r2SCAN run on Na4AgCl5 (R-3m), (11-20) surface, 5.9 Å film (remark: doubtful: it includes the strain energy of another functional's geometry) finished: specific surface energy = 0.40 J/m^2
r²SCAN+D4 run on InAlS2 (I4/mcm), (100) surface, 11.7 Å film finished: specific surface energy = 0.27 J/m^2
r²SCAN+rVV10 run on NbPtSi (Pnma), (001) surface, 7.4 Å film (remark: doubtful: it includes the strain energy of another functional's geometry) finished: specific surface energy = 2.60 J/m^2
r2SCAN run on BiAs3Se6 (P2_1/m, no. 11), (010) face, 7.7 Å film (remark: doubtful: it includes the strain energy of another functional's geometry) finished: specific surface energy = 0.17 J/m^2
SevenNet-l3i5 (machine-learned potential) run on RhIrLaSb2 (P4/nmm, no. 129), (100) face, 4.6 Å film finished: specific surface energy = 0.54 J/m^2
r2SCAN run on CoSb2O6 (P-31m, no. 162), (11-20) face, 10.4 Å film (remark: not the ground state) finished: specific surface energy = 1.53 J/m^2
PET-OMat-S (machine-learned potential) run on Sn2Nb (I4/mcm, no. 140), (101) face, 8.6 Å film finished: specific surface energy = 1.01 J/m^2
r2SCAN run on PdPS (P2_13, no. 198), (001) face, 14.5 Å film (remark: doubtful: it includes the strain energy of another functional's geometry) finished: specific surface energy = 0.40 J/m^2
r2SCAN run on HgBiAs (R3m), (11-20) surface, 8.0 Å film (remark: doubtful: it includes the strain energy of another functional's geometry) finished: specific surface energy = 0.10 J/m^2
HISS run on Co4ZrGe6 (I-42m, no. 121), (001) face, 12.8 Å film (remark: doubtful: it includes the strain energy of another functional's geometry) finished: specific surface energy = 1.56 J/m^2
HSE06 run on MgSrBa2 (P4/mmm, no. 123), (110) face, 15.3 Å film (remark: doubtful: it includes the strain energy of another functional's geometry) finished: specific surface energy = 0.36 J/m^2
vdW-DF-C09 run on AlIrNbLi (F-43m, no. 216), (110) face, 8.6 Å film (remark: doubtful: it includes the strain energy of another functional's geometry) finished: specific surface energy = 2.60 J/m^2
HSEsol+SOC run on AuLaBa2 (P4mm, no. 99), (110) face, 13.8 Å film (remark: doubtful: it includes the strain energy of another functional's geometry) finished: specific surface energy = 0.46 J/m^2
PBEsol run on Na2FrP (Pmmn, no. 59), (100) face, 9.9 Å film finished: specific surface energy = 0.36 J/m^2
HSE12s run on CuBa2N2 (I4/mmm, no. 139), (100) face, 6.0 Å film (remark: doubtful: it includes the strain energy of another functional's geometry) finished: specific surface energy = 0.88 J/m^2
LDA+SOC run on Ti3Pd4In2 (P-3m1), (10-10) surface, 7.7 Å film (remark: doubtful: it includes the strain energy of another functional's geometry) finished: specific surface energy = 1.76 J/m^2
LDA run on Zn3Ta (P6_3/mmc, no. 194), (0001) face, 20.0 Å film (remark: doubtful: it includes the strain energy of another functional's geometry) finished: specific surface energy = 2.35 J/m^2
BEEF-vdW run on In2Au5Sb2 (P-3m1, no. 164), (10-11) face, 13.7 Å film (remark: doubtful: it includes the strain energy of another functional's geometry) finished: specific surface energy = 0.40 J/m^2
MACE-MPA-0 (machine-learned potential) run on TiO2 (Pnma, no. 62), (001) face, 18.1 Å film (remark: doubtful) finished: specific surface energy = 0.83 J/m^2; vs measured: TiO2 (rutile, P42/mnm): mean surface energy = 2.2 J/m² (anhydrous surface)
PET-OMAD-S (machine-learned potential) run on RuMo2Te4 (P-1, no. 2), (010) face, 13.9 Å film finished: specific surface energy = 0.29 J/m^2
PBEsol run on AuNb (P4/mmm, no. 123), (110) face, 12.0 Å film finished: specific surface energy = 2.06 J/m^2
r²SCAN+SOC run on Au2IrMg3 (P4/mmm, no. 123), (110) face, 8.8 Å film (remark: doubtful: it includes the strain energy of another functional's geometry) finished: specific surface energy = 1.30 J/m^2
EAM (force field) run on Ni2Pt2Fe (R3m, no. 160), (11-20) face, 9.3 Å film finished: specific surface energy = 2.50 J/m^2
r2SCAN run on PdCs2TeO6 (P-3m1, no. 164), (11-20) face, 9.6 Å film finished: specific surface energy = 0.30 J/m^2
PBEsol run on GeC (P-6m2, no. 187), (11-20) face, 8.0 Å film finished: specific surface energy = 1.92 J/m^2
BEEF-vdW run on GaCu2AsSe4 (I-42m, no. 121), (100) face, 11.4 Å film (remark: doubtful: it includes the strain energy of another functional's geometry) finished: specific surface energy = 0.49 J/m^2
PBEsol run on NiPt6Mn2 (Fmmm, no. 69), (001) face, 5.8 Å film (remark: not the ground state) finished: specific surface energy = 2.35 J/m^2
r2SCAN run on Ga2LaGe2 (P-3m1, no. 164), (11-20) face, 8.8 Å film finished: specific surface energy = 0.83 J/m^2
PET-MAD-S 1.6 (machine-learned potential) run on Ga-III, (110) face, 9.9 Å film finished: specific surface energy = 0.58 J/m^2; vs measured: Ga (Cmce): mean surface energy = 0.77 J/m² (293 K)
PET-MAD-S 1.6 (machine-learned potential) run on BiPdAs (P2_13, no. 198), (001) face, 6.3 Å film finished: specific surface energy = 0.61 J/m^2
HSE06 run on Ag2NaAsO4 (I-42m, no. 121), (100) face, 9.9 Å film finished: specific surface energy = 0.62 J/m^2
optB88-vdW run on Al6Cu2Ru (P-3m1, no. 164), (11-20) face, 8.1 Å film (remark: doubtful: it includes the strain energy of another functional's geometry) finished: specific surface energy = 1.39 J/m^2